Simulation summary

| compound | symmetry | system | theory | result |
|---|---|---|---|---|
| SnAg₂In | Fm-3m | at 12 GPa | LDA | density of states within about 0.2 eV of the Fermi level 0.414 states/eV per atom; mean Fermi velocity 11.40 10⁵ m/s |
| TiVO₃ | R3c | (11-20) in-plane biaxial strain of -1.6% | PBE | largest spin moment on one atom 1.489 μB; mean in-plane stress, positive in tension -2.467 GPa |
| ThRh₂ | P6₃/mmc | at 6 GPa | r²SCAN | lowest optical phonon at the zone centre (negative if imaginary) 65.62 cm⁻¹ |
| WAs₂ | C2/m | (010) in-plane biaxial strain of -2.4% | PBE | volume 16.8 Å³/atom |